DFT results

| Formula | System | Functional | Remark | Shortest O-Ir distance [Å] | Bader charge of the O solute [e] | Voronoi volume of the O solute [Å³] |
|---|---|---|---|---|---|---|
| fcc Ir bicrystal with an asymmetric 52.2° Σ75 boundary (3 -4 0)∥(2 -11 10) and interstitial O at the boundary | stability rank 94 (of 132 sites, from the most stable down) by ML interatomic potential, 0.9 solute atoms per nm² of area | DFT-r2SCAN | the solute changed the boundary's structure | 2.01 | -0.92 | 12.8 |